Calculated properties

ZnO (+1% [1-100] uniaxial strain) was studied in Tersoff (force field), where its lowest zone-center optical phonon frequency (negative if imaginary) equals 131.5 cm-1. Within PBE, tetragonal NaBiS2 (space group P4/mmm, #123) is found to have a theoretical density of 5.278 g/cm³, a mean NN distance of 2.779 Å, a lattice parameter a of 4.094 Å, a cell length c of 5.559 Å and a mean distance between the sulfur site and the 6 closest atoms of 2.856 Å. Within optB88-vdW, an ultrathin sheet of GeSSe (remark: doubtful: so small a gap may close between the k-points) is found to have a theoretical E_gap of 0.08 eV. Within PBEsol, monoclinic SnSiO4 (space group C2, #5) is found to have a lattice parameter a of 5.252 Å, a lattice parameter b of 9.313 Å, a cell length c of 8.905 Å, a theoretical density of 3.215 g/cm³, a mean NN distance of 1.700 Å and an angle β between the conventional lattice vectors a and c of 90.86 degrees. Within PBE0@PBE, monoclinic AsAl2BN4 (space group Cm, #8) is found to have a theoretical minimum direct energy gap of 3.472 eV. Within HSE06, a sheet of BiSbSe2Te (+1% uniaxial strain along a shortest lattice vector) (remark: doubtful) is found to have an ionization energy of 5.96 eV. Within LDA, monoclinic InAlGa2O6 (space group Cm, #8) is found to have a cell volume per atom of 10.9 Å3/atom. Within PET-OMat-S (machine-learned potential), orthorhombic W2Ti2Si3Ge (space group Pmm2, #25) (under biaxial strain of +2% in the (010) plane) is found to have a cell volume per atom of 15.3 Å3/atom.